{"formula": "WMo3Te5Se3", "sg": "Pm", "xc": "PET-OMAD-S (machine-learned potential)", "remark": "doubtful: it includes the strain energy of another functional's geometry", "E_f [eV/atom]": -0.37}